Simulation summary

| formula | symmetry | case | method | remark | result |
|---|---|---|---|---|---|
| Co/Si-terminated CoSi(100) with one Si atom 0.6 Å below the surface replaced by H | - | H sits at the side of the vacancy, whose formation is included | RPBE on rescaled rev-vdW-DF2 geometries | the same calculation in rev-vdW-DF2 missed its lab check on pure metals | E_seg (vs. equivalent site 4.4 Å deep, negative when this site is preferred) -0.15 eV |
| AlN | P63mc | Zn on Al's site at the I1 stacking fault on (0001), charge -1 | PBEsol on r2SCAN geometries | not checked against measurements | dopant segregation energy at the site closest to the fault plane, taken from the side of the polar fault with the lower dopant energy, negative values meaning segregation is favored 0.175 eV; dopant segregation energy at the most favorable site near the fault, taken from the side of the polar fault with the lower dopant energy, negative values meaning segregation is favored -0.025 eV |
| SiC | F-43m | substitutional Ga on the Si sublattice at an anti-phase boundary on (110), after sliding sideways from the ideal structure, charge -1 | HSE06 on r2SCAN geometries | not checked against measurements; the reference site may not be converged | segregation energy at the site closest to the fault plane (negative = bound) 0.164 eV; E_seg at the most stable site near the fault, negative for binding -0.081 eV |
| Ru | Fm-3m | niobium replacing ruthenium at the intrinsic stacking fault on the (111) plane | r2SCAN (VASP) | not checked against measurements | segregation energy at the site closest to the fault plane (negative = bound) 0.180 eV; E_seg at the most stable site near the fault, negative for binding -0.046 eV |
| GaN | P63mc | Li interstitial at the (0001) I2 stacking fault, charge +1 | r²SCAN | not checked against measurements | minimum segregation energy over sites in the planar fault, for the side of the polar fault on which the defect has the lower energy, negative if bound to the fault -0.251 eV |
| HfN | Fm-3m | Ru substituting for Hf at the cation-centred (111) coherent twin boundary | RPBE on r2SCAN geometries | not checked against measurements; the reference site may not be converged; a lower structure may be missing | segregation energy at the site closest to the fault plane (negative = bound) -0.022 eV |
| Al3Sc | Pm-3m | Si_Al at the (111) CTB, a mirror twin | RPBE on rescaled r2SCAN geometries (VASP) | not checked against measurements | segregation energy at the site closest to the fault plane (negative = bound) -0.150 eV |
| TiN | Fm-3m | C on N's site at the top of the slip by 1/2[1-10] on (110) | RPBE on r2SCAN geometries | not checked against measurements | segregation energy at the site closest to the fault plane (negative = bound) 0.467 eV; E_seg at the most stable site near the fault, negative for binding -0.068 eV |